DFT results

Ga2Mg2Se5 (#164) was studied in TASK, where its reciprocal of the direction-averaged inverse hole effective mass equals 0.768 m₀.

Pb2CsF5 (#139) was studied in v2-sregTM, where its reciprocal of the direction-averaged inverse hole effective mass equals 0.887 m₀.

Ag4Ge2S2Te3Se (P1) was studied in r2SCAN (remark: doubtful: the gap is so narrow that the bands may be inverted), where its reciprocal of the direction-averaged inverse hole effective mass equals 0.814 m₀.

AlNaS2 (#164) was studied in LDA (remark: doubtful), where its reciprocal of the direction-averaged inverse hole effective mass equals 0.745 m₀.

LiScNiPb (F-43m) was studied in r2SCAN, where its reciprocal of the direction-averaged inverse hole effective mass equals 0.320 m₀, its VRH shear modulus G equals 57.59 GPa, its polycrystalline Young's modulus (Hill) equals 142.3 GPa, its single-crystal elastic constant C11 equals 145.1 GPa and its single-crystal elastic constant C12 equals 61.79 GPa.

Within mBJ, SnCdLi2Te3Se (#8) (remark: doubtful) is found to have a reciprocal of the direction-averaged inverse hole effective mass of 0.528 m₀.

ZrGe5N8 (R-3m) was studied in AM05, where its reciprocal of the direction-averaged inverse hole effective mass equals 0.424 m₀.

ZnHg3PbS5 (#160) was studied in r2SCAN+rVV10, where its reciprocal of the direction-averaged inverse hole effective mass equals 0.228 m₀.

Within vdW-DF3-opt1, Rb2YGaBr6 (R-3) (remark: doubtful) is found to have a reciprocal of the direction-averaged inverse hole effective mass of 0.838 m₀.

Li3Nb2VCo3Al3 (Imm2) was studied in optPBE-vdW (remark: doubtful), where its reciprocal of the direction-averaged inverse hole effective mass equals 0.388 m₀.

Fr6O2IBr (#187) was studied in PBEsol, where its reciprocal of the direction-averaged inverse hole effective mass equals 1.620 m₀, its VRH shear modulus G equals 4.56 GPa, its polycrystalline Young's modulus (Hill) equals 12.12 GPa, its maximum zone-centre vibrational frequency of the computational cell equals 301.9 cm-1, its formation energy referenced to the P63/mmc phases of Fr3OI and Fr3OBr equals 1.703 meV atom⁻¹ and its Poisson's ratio (Voigt–Reuss–Hill average) equals 0.329.

MgSr2BN3 (#123) was studied in PBEsol, where its reciprocal of the direction-averaged inverse hole effective mass equals 0.892 m₀, its VRH shear modulus G equals 24.43 GPa, its polycrystalline Young's modulus (Hill) equals 66.45 GPa, its single-crystal elastic constant C11 equals 163.1 GPa and its single-crystal elastic constant C12 equals 28.81 GPa.

Within r2SCAN+D3(BJ), Sc3In2GaN6 (P3m1) is found to have a reciprocal of the direction-averaged inverse hole effective mass of 0.696 m₀.

Within LDA, GaIn3Se3S (#8) is found to have a reciprocal of the direction-averaged inverse hole effective mass of 0.145 m₀.

Within PBEsol, HgK2Br3Cl (#8) (remark: doubtful) is found to have a reciprocal of the direction-averaged inverse hole effective mass of 1.275 m₀.

Within PBEsol, Zn2CdTe3 (#9) is found to have a reciprocal of the direction-averaged inverse hole effective mass of 0.169 m₀, a VRH shear modulus G of 20.11 GPa, a polycrystalline Young's modulus (Hill) of 52.81 GPa, a Poisson's ratio (Voigt–Reuss–Hill average) of 0.313 and an isotropic aggregate VP of 3.566 km/s.

Within r2SCAN, Ga2MgS2Te2 (#5) (remark: doubtful) is found to have a reciprocal of the direction-averaged inverse hole effective mass of 0.370 m₀.

Within WC, Cd4ZnSeTe4 (R3m) is found to have a reciprocal of the direction-averaged inverse hole effective mass of 0.155 m₀.

Within LMBJ, InIrTaLi (#216) is found to have a reciprocal of the direction-averaged inverse hole effective mass of 0.346 m₀.

Ag2Y2Ba2S4TeSe (#38) was studied in PBEsol (remark: doubtful), where its reciprocal of the direction-averaged inverse hole effective mass equals 0.510 m₀.

Ba3Mg2Cu2As4 (P-3m1) was studied in r2SCAN, where its reciprocal of the direction-averaged inverse hole effective mass equals 0.168 m₀.

AlGa3InP5 (#160) was studied in PBEsol, where its reciprocal of the direction-averaged inverse hole effective mass equals 0.278 m₀.

Within PBEsol, TiCs2Br4Cl2 (#139) (remark: doubtful) is found to have a reciprocal of the direction-averaged inverse hole effective mass of 1.091 m₀.

Within r2SCAN, YTaO4 (I-4m2) is found to have a reciprocal of the direction-averaged inverse hole effective mass of 2.856 m₀.